Calculated properties

DFT (r2SCAN) run on Mg3MnNi8 in R3m finished: volume per atom = 12.6 Å^3/atom